DFT results

Formula & Space group & Case & Functional & Remark & Result \\
\hline
rutile GeO$_2$ & P4$_2$/mnm & boron interstitial (B$_\text{i}$) & r²SCAN with HSE06 band edges + a hydrogenic model with r²SCAN's band mass & a lower state may be missing; the host's gap may be too narrow & transition level ε(0/+) measured from the VBM 3.73 eV; transition level ε(0/+) measured down from the CBM 0.02 eV \\
baddeleyite (ZrO$_2$) & - & magnesium atom occupying a zirconium lattice site (Mg$_\text{Zr}$), in its lowest form at each charge & HSE06 & not checked against measurements & transition level ε(2-/0) measured from the VBM 1.39 eV; pressure coefficient of the energy separation from the VBM up to the (0/-2) level 5 meV/GPa; rate of change with pressure of E$_C$ − E$_T$ for the (0/-2) level -8 meV/GPa \\